DFT results

According to HSE06, Ta on Hf's site in HfO2 (Pca21) (charge -2, spin 1/2, about C1 symmetry, nucleus: Hf with 7 O at 2.05 to 2.44 Å, 3.09 Å from the atom with the most spin) (remark: hardly checked against measurements for such a metal; this charge is never the stable one; the electron may be partly the host's own; the isotropic part lacks core polarization) has an isotropic ¹⁷⁷Hf hyperfine coupling a of 18.7 MHz and an axial ¹⁷⁷Hf hyperfine coupling b (A∥ = a + 2b) of 3.80 MHz.